* CuAl2(101) [I4/mcm] covered by V3Sb(100) [Pm-3n]: r²SCAN+rVV10 work of separation 3.49 J/m², shortest distance across 2.47 Å, contact potential -1.02 eV
* 1L-InOCl/1L-PdSe2: r²SCAN+rVV10 binding energy 9.57 meV/Å², spacing 3.28 Å, interface dipole -0.0419 eV
* 1L GaTe on a Ti(0001) electrode: r²SCAN+rVV10 with HSE06 band edges (remark: this method failed a lab check: a barrier's change between two contacts, against spectra) electron barrier 0.669 eV, hole barrier 1.45 eV
* PrScO3(101) [Pnma] on CdS(100) [F-43m], lattice match 2: r²SCAN+rVV10 with HSE06 band edges (remark: 4f levels left out) valence offset (film less substrate) -0.923 eV, conduction offset (film less substrate) 3.03 eV
* I41/amd WB(112) on Fm-3m HoS(100): r²SCAN+rVV10 work of separation 2.10 J/m², shortest distance across 2.42 Å, contact potential 2.50 eV
* YNi2(100) [Fd-3m] covered by YSi2(001) [I41/amd]: r²SCAN+rVV10 work of separation 3.59 J/m², shortest distance across 2.17 Å, contact potential 0.545 eV
* Gd3NbO7(010) [Cmcm] covered by TiAl3(001) [I4/mmm]: r²SCAN+rVV10 (remark: this method failed a lab check: work of separation) work of separation 1.24 J/m²
* P3Sr (C2/m, No. 12): HSE computed band gap 0.92 eV